DFT results

Ni3Pt (space group Pm-3m), on the lattice of Ni3Fe; DFT (PBE); net magnetic moment: 0.5 μB per atom [experiment: unstrained Ni3Pt (Cu3Au type (L1_2), ordered, Pm-3m): saturation moment per atom = 0.38 μB (annealed, ordered; extrapolated to 0 K)]
rhombohedral bismuth ferrite (space group R3c, No. 161), (0001)-plane biaxial strain: -1%; r2SCAN meta-GGA (remark: not the ground state); net magnetic moment: 0.9 μB per atom [experiment: BiFeO3 (perovskite): saturation moment per atom = 0.01 μB (in a saturating field, 5 K, weak ferromagnetism of canted antiferromagnet, epitaxial film, SQUID magnetometry)]
triclinic CuFeV₄O₁₂ (space group P1̄, No. 2), -1% [100] uniaxial strain; DFT-LDA; net magnetic moment: 0.3 μB per atom
rhombohedral MgCoTi₂O₆ (space group R3, No. 146), with the lattice vectors of MgMnTi₂O₆; PBE+U; net magnetic moment: 0.3 μB per atom
rhombohedral ordered MnS₀.₅Te₀.₅ (space group R3̄m, No. 166); DFT (PBE); net magnetic moment: 0.0 μB per atom
trigonal TaCoMo (space group P3m1, No. 156); DFT (PBE); net magnetic moment: 0.7 μB per atom
monoclinic Fe₂PtNi₂ (space group Cm, No. 8); DFT (PBE); net magnetic moment: 1.4 μB per atom
ilmenite-type MnNiO3 (space group R-3); HSE06 hybrid DFT (remark: not the ground state); net magnetic moment: 1.0 μB per atom [experiment: saturation moment per atom = 0.152 μB (0 K)]
monoclinic WTi₂VO₈ (space group C2/m, No. 12), +1% biaxial strain parallel to (010), zero out-of-plane strain; PW91; net magnetic moment: 0.2 μB per atom
orthorhombic W₂MnB₂ (space group Pbam, No. 55); DFT (PBE); net magnetic moment: 0.0 μB per atom
ZrTiBr3Cl3 (space group P31m), +1% biaxial strain in the (0001) plane, other dimensions held; PBE+D3(BJ); net magnetic moment: 0.0 μB per atom
orthorhombic Cr₂BiBr₂I (space group Pmm2, No. 25); r2SCAN+rVV10 (remark: doubtful: the k-mesh, or the interpolation on it, may be too coarse); net magnetic moment: 1.1 μB per atom